Simulation summary

With r2SCAN+rVV10, we obtain for tricarbonyl(2,3-dimethylbutadiene)ruthenium adsorbed on a full inhibitor layer of butylphosphonic acid (bound by BuPO3H2 → PC4H10O3* + ½ H2; 5.7 per nm²) on bare Ru(0001) (1.57 nm² cell) (remark: the reference layer relaxed to a lower form) a min. d(H···H) between adsorbate and inhibitor of 2.22 Å, a vertical distance of the precursor's Ru above the undisturbed layer's highest heavy atom of 2.5 Å and a net charge of the adsorbed molecule by Bader charge analysis of 0.00 e.
Calculations on tetrakis(dimethylamido)hafnium adsorbed on a full inhibitor layer of butyl(dimethylamino)dimethylsilane (bound by SiMe2(nBu)(NMe2) → SiC8H20N* + ½ H2; 2.0 per nm²) on bare tungsten(110) (slab cell with a surface area of 1.48 nm²) with r2SCAN+rVV10 yield a min. d(H···H) between adsorbate and inhibitor of 2.10 Å, a vertical distance of the precursor's Hf above the undisturbed layer's highest heavy atom of 0.0 Å and a net charge of the adsorbed molecule by Bader charge analysis of 0.01 e.